First-principles data

formula; symmetry; case; functional; result
MgB2C2; No. 58; -; HSE06; "calculated largest E_g near the Fermi energy 2.251 eV; calculated energy gap between occupied and unoccupied states 2.251 eV"
RuMn2C6N6; No. 162; point defect H_i^0, periodic cell with 30 atoms; HSE06; "calculated largest E_g near the Fermi energy 2.431 eV; calculated energy gap between occupied and unoccupied states 2.431 eV; total spin moment m_s of the cell 1 Bohr magnetons; maximum spin magnetic moment on a single atom 4.492 Bohr magnetons"